Calculations on monoclinic C₆H₄BBrO₂ (space group C2/c) (-2.25% biaxial strain in the (001) plane) with r²SCAN+D3(BJ) yield an average electron effective mass of 1.43 m_0.

With DFT-PBEsol, we obtain for monoclinic Al₂Se₃S₂ (space group Cm) (+2% uniaxial strain along [010], other dimensions held) an average electron effective mass of 0.63 m_0.

With EV93, we obtain for triclinic C₆H₂₂Br₄N₂Sn (space group P1̄) (at 4 GPa) an average electron effective mass of 1.41 m_0.

With DFT-r2SCAN, we obtain for orthorhombic MgBeZn₂Se₄ (space group Ama2) an average electron effective mass of 0.17 m_0.

Calculations on trigonal MgCd₂HgS₄ (space group P3m1) with PBEsol+D3 yield an average electron effective mass of 0.12 m_0.

With DFT-PBEsol, we obtain for SrHfP2O8 (space group P-3m1) an average electron effective mass of 0.65 m_0.

Calculations on triclinic C₁₆H₃₀Si₂ (space group P1̄) (at 0.5 GPa) with r²SCAN+D3(BJ) (remark: doubtful: two programs disagree under rVV10) yield an average electron effective mass of 6.31 m_0.

With DFT-PBEsol, we obtain for rhombohedral NaYIn₂Br₆ (space group R3) an average electron effective mass of 1.18 m_0.

With DFT-r2SCAN, we obtain for KBaP (space group F-43m) (-1.2% biaxial strain in the (110) plane) (remark: doubtful) an average electron effective mass of 0.28 m_0.

Calculations on tetragonal CdZnGeSe₄ (space group I4̄) (-4.5% biaxial strain in the (001) plane) with DFT-HSE06 yield an average electron effective mass of 0.17 m_0.

With SCAN, we obtain for rhombohedral InAl₄As₄Sb (space group R3m) (+1% biaxial strain in the (0001) plane, other dimensions held) an average electron effective mass of 0.09 m_0.

With DFT-r2SCAN, we obtain for cubic AgBSi₄N₄ (space group P4̄3m) an average electron effective mass of 0.49 m_0.